Computed values

| Compound | Case | Theory | Remark | Result |
|---|---|---|---|---|
| diamond cubic Si | interstitial Mn atom (Mn_{i}), N↑ − N↓ equivalent to 5 μB at q = +2 and 4 μB at q = +1 | HISS | the carrier changes its orbital on the way; from an extrapolated curve; such barriers missed their lab check, and real ones can be far lower | height of the crossing point above the initial-state minimum in the configuration coordinate diagram, electron capture at q = +2 1.29 eV |
| three-Ga-backed N dangling-bond trap near the Al2SiO5-on-GaN(0001) interface | 1.1 Å into the GaN from interface 2, the N face, (000-1), of GaN against Al2SiO5, total charge +1, reaction: among the atoms of N-H + H on an anion, a step that breaks N-H, Al-O, O-H, O-Al, Al-O and Al-O and forms N-H, Al-O, O-Al, Al-O, O-Al and O-H | HISS | one path at one site in one model; an end point may not be fully relaxed; the path dips below its start; not checked against measurements | energy of the initial configuration referenced to the lone neutral dangling bond, a free H2 molecule and a hole at the GaN VBM -3.84 eV |
| clean Cu(111) surface | 1-octanethiol adsorbed, 1.48 nm² surface unit cell | transition-state theory on rev-vdW-DF2//r²SCAN+rVV10 | this method missed its lab check on desorption | Arrhenius activation energy Ea,des for desorption of the intact molecule, T = 250 °C 1.25 eV; lg(k_des/s⁻¹), molecular desorption, T = 150 °C 4.2; lg(k_des/s⁻¹), molecular desorption, T = 250 °C 7.0; lg(k_des/s⁻¹), molecular desorption, T = 350 °C 9.0; lg(k_des/s⁻¹), molecular desorption, T = 450 °C 10.3 |
| gas-phase reaction of MoCl4 with H2O giving the oxidative-addition product MoH(OH)Cl4 | - | PBE0-D3(BJ)//ωB97X-D3(BJ) | the same calculation in ωB97M-V missed its lab check on transition metals' reaction enthalpies | heat of reaction ΔH at 298 K 112.3 kJ mol⁻¹ |